DFT results

We ran DFT-HSE06 on K2SiAs2 (Ibam) and found that its computed smallest direct band-gap energy Eg,dir is 2.09 eV. We ran DFT-r2SCAN on rhombohedral CdF6Sn (R-3) and found that its static relative permittivity is 5.6. We ran DFT-r2SCAN on cubic CScTc3 (Pm-3m) and found that its atomic volume is 14.0 Å^3/atom. When hexagonal PPtZr (P-6m2) is calculated with r2SCAN, for the best-conducting or the mean polarisation (remark: above a zero of ε1 at 1.11 eV that is too damped to count), the lowest plasmon energy ħω_p (highest-conductivity or averaged polarization) is 6.77 eV.